compound & space group & case & functional & remark & result \\
\hline
cubic WSi (tungsten silicide) & P213 & - & PBEsol & - & density of electronic states g(E) within roughly 0.2 eV on either side of the Fermi level 0.579 states/eV per atom \\
rhombohedral Ba2OsBiO6 (barium osmium bismuth oxide) & R-3 & -1.5% uniaxial strain along [1-100] & r2SCAN+D3(BJ) & not the ground state; doubtful: the cells may differ in a second way, such as a distortion that only some of them made, so their differences needn't come from the stated change & V/N 15.2 Å³ per atom \\
SrCaSi & F-43m & - & HSE06 & - & theoretical band gap 0.92 eV \\
downeyite (selenious anhydride) & - & +2.25% shear strain between [110] and [001] & r2SCAN+D3(BJ) & - & wavenumber of the lowest-lying optical phonon at the Brillouin zone centre (negative if imaginary) 47.99 cm-1 \\
orthorhombic CsAuCdSe2 (cesium gold cadmium selenide) & Cmme & - & PBEsol & - & compression modulus 20 GPa \\
tetragonal Y-Zn-Ga compound YZn2Ga2 & I4/mmm & at 4.5 GPa & AM05 & - & V/N 16.8 Å³ per atom \\
cubic Ba2RhNbO6 (barium rhodium niobium oxide) & Fm-3m & - & r2SCAN & without LO-TO splitting & ω_max(Γ) 774 cm-1 \\
tetragonal Cl1 K2 O1 Rb1 & P4/mbm & - & MACE-MPA-0+D3(BJ) (machine-learned potential) & - & shear modulus (VRH average) 12.65 GPa; isotropic Young's modulus in the Voigt–Reuss–Hill (VRH) scheme 32.42 GPa; elastic constant C11 40.68 GPa; elastic constant C12 17.74 GPa; elastic constant C13 14.25 GPa; elastic constant C33 48.97 GPa \\
orthorhombic Al4 As1 P2 Sb1 & Pmm2 & - & PBEsol & - & longitudinal sound velocity v_l (polycrystalline) 6.149 km s⁻¹; isotropic aggregate V_S 3.433 km s⁻¹; Debye characteristic temperature from elastic data 399.8 K \\
monoclinic Ba3MoO6 (barium molybdenum oxide) & C2/m & - & MGGAC & - & theoretical minimum direct energy gap 2.917 eV \\
hexagonal Au-Ag-In compound Au3Ag2In & P-6m2 & - & WC & - & formation enthalpy 0.02 eV atom⁻¹ \\
orthorhombic Nb-Au-Li compound NbAuLi & Cmme & at 12 GPa & LDA & - & V/N 14.0 Å³ per atom \\